Computed values

* VMo in #221, (110) surface plane, 10.7 Å thick film: vdW-DF3-opt2 calculated bandgap energy 0.0 eV
* magnesium boron nitride in #123, (110) surface plane, 10.9 Å thick film: PBEsol calculated bandgap energy 0.4 eV
* TiSbSe$_4$ in #12, 2D sheet, 1L: r2SCAN-L calculated bandgap energy 0.0 eV
* CsRb$_4$Br$_5$ in #139: r2SCAN calculated bandgap energy 4.9 eV
* RbMgAgTe2 in I-4m2, (100) surface, 13.4 Å film: SOGGA (remark: doubtful: the cells may differ in a second way, such as a distortion that only some of them made, so their differences needn't come from the stated change) calculated bandgap energy 1.4 eV
* Sc$_3$AlTe$_6$ in #148: CAM-B3LYP calculated bandgap energy 3.1 eV
* CaAuSb, (10-10)-oriented slab, approx. thickness 8 Å, Hg instead of the outermost Au: r2SCAN calculated bandgap energy 0.0 eV
* Y2ScN3 in P-3m1, (11-20) surface, 5.0 Å film: LDA calculated bandgap energy 0.0 eV
* NbRuNiAl in #216, (110) surface plane, 10.7 Å thick film: PBEsol calculated bandgap energy 0.0 eV
* Zr2O in P42/mnm: HSE06 calculated bandgap energy 0.0 eV
* Fr$_2$PtH$_2$ in #139: HSE06 calculated bandgap energy 2.0 eV
* Ru$_2$AgCu$_3$ in #38: PBEsol calculated bandgap energy 0.0 eV